First-principles data

crystal & symmetry & system & theory & average displacement of first-nearest-neighbor atoms away from the defect site [Å] & displacement d$_{max}$ of the most displaced host atom [Å] \\
\hline
InGa$_{4}$N$_{5}$ & I$\bar{4}$ & neutral vacancy on the nitrogen sublattice (V$_\text{N}$) (next to 3 Ga and 1 In), 30-atom cell & r2SCAN meta-GGA & -0.039 & 0.311 \\
K2BrCl & P4/mmm & neutral Cl vacancy, 32-atom cell & r2SCAN meta-GGA & 0.057 & 0.058 \\
WTaO$_{4}$ & P$\bar{4}$2$_{1}$m & neutral vacancy on the tantalum sublattice (V$_\text{Ta}$), 24-atom cell & r2SCAN meta-GGA & 0.108 & 0.396 \\
LaPd$_{2}$Ga$_{3}$ & P6/mmm & neutral gallium antisite on the palladium site (Ga$_\text{Pd}$), 36-atom cell & r2SCAN meta-GGA & 0.048 & 0.049 \\
Cd2Hg2S3Se & R3m & neutral Se vacancy, 32-atom cell & DFT (PBE) & -0.253 & 1.797 \\
WMoB & P3m1 & neutral tungsten antisite on the molybdenum site (W$_\text{Mo}$), 27-atom cell & DFT (PBEsol) & 0.003 & 0.003 \\
BaMg2Bi2 & P-3m1 & neutral Ba vacancy, under +1.5% of biaxial strain in the (0001) plane, 30-atom cell & DFT (PBE) & -0.062 & 0.072 \\
double perovskite Sr$_{2}$AlTaO$_{6}$ & - & neutral vacancy on the strontium sublattice (V$_\text{Sr}$), 40-atom cell & DFT (PBE) & 0.066 & 0.076 \\